Calculated properties

formula & space group & system & theory & electron work function [eV] \\
\hline
hexagonal MoNi2 & No. 191 & (10-10)-oriented surface, film 10.5 angstroms in thickness & GAM & 4.66 \\